DFT results

compound; symmetry; system; theory; remark; result
rutile TiO₂; P4₂/mnm, tetragonal; Ir replacing Ti, charge +2, spin 3/2, about D2h symmetry, nucleus: Ti with 6 O at 1.86 to 2.06 Å, 3.06 Å from the atom with the most spin, mean of 2 alike; PBEsol on HSE06 geometries; not checked against measurements; C_Q(⁴⁷Ti) 9.07 MHz
H-terminated Si(110) (one H per surface Si atom); -; "etch step (*Si)(*SiH)SiI2 + HI(g) → (*Si)SiI3 + *SiH2 (HI breaking the Si-Si chain bond; once the site has reacted with 1 HI), lateral cell size: 1.25 nm²"; r²SCAN+rVV10; -; zero-point energy correction to the adsorption energy prior to reaction 0.02 eV
Rh; Fm-3m; cleavage through a sheet of Se on Rh sites in the (111) plane, 4.0 Se per nm² or 1 per 4 primitive cells of the plane, neutral cell, cut between atomic planes 2.19 Å apart; PBEsol on rescaled r²SCAN geometries; "not checked against measurements; may be of another magnetic state"; "change in rigid work of separation per Se atom relative to the pure crystal -1.67 eV; peak cohesive stress in unrelaxed cleavage, approximated by the stress at r2SCAN's peak-stress opening 29.1 GPa; relative shift of the maximum traction from the pure-crystal value, estimated at the opening of maximum traction in r2SCAN -23.0 %"
a 6-layer stack of BN in Ab Ca Ab Bc Ca Ab stacking; -; sites lettered from the bottom, anions in capitals; r²SCAN+rVV10; not checked against measurements; "layer 5 character of the conduction-band minimum (bottom layer = 1) 38 %; layer 6 character of the conduction-band minimum (bottom layer = 1) 27 %"
amorphous In-Zn oxide (In:Zn = 1:1); -; nearest metal to an H on metal at an O vacancy holding one H (charge +1); LAK ΔSCF on r²SCAN geometries; "not checked against measurements; a learned potential made the glass; some sites include a lasting rearrangement of the glass"; 1σ width of the In 3d core-level shift (CLS) distribution for the 7 sites where that species is In 0.28 eV
surface reaction CH₃OH(ads) → CH₂OH(ads) + H(ads) on Cp-covered Mo(321) (2.4 Cp nm⁻²); -; periodic surface cell of 1.67 square nanometres; harmonic transition-state theory on optB88-vdW//rev-vdW-DF2; "the same calculation in rev-vdW-DF2 missed its lab check on clean surfaces' barriers; the layer has a lower arrangement that the search missed"; "log10 of the rate constant of the forward reaction in s⁻¹ at 200 °C 4.3; log10 of the rate constant of the forward reaction in s⁻¹ at 300 °C 5.7; log10 of the rate constant of the forward reaction in s⁻¹ at 400 °C 6.6; log10(k_rev/s⁻¹) at 300 °C, per site at unit coverages 3.2"
Al₂SbAs; P4̄m2, tetragonal; Na replacing Al, alloy with ordered site occupancies; r²SCAN+rVV10; -; sodium Bader net charge at a total defect charge of -2 0.78 e
amorphous InZnO_x (In/Zn = 1/2); -; O atom (bonded to 1 In and 3 Zn at 1.93 to 2.18 Å), pristine structure from quench run 5; r²SCAN with semicore states; "such values missed their lab check; a learned potential made the glass"; C_Q(¹⁷O) -2.84 MHz